Computed values

According to DD-r2SCAN, carbon on the oxygen site in hafnium oxide (Pca2₁, no. 29) (O sublattice position coordinated by 4 Hf atoms, mean separation 2.18 Å, total spin magnetization 0 μB (charge state +4), 1 μB (charge state +3), metastable state of the +3 defect) (remark: it has rearranged away from the named sites) has an ε(4+/3+) − Ev of 4.82 eV and an Ec − ε(4+/3+) of 2.06 eV.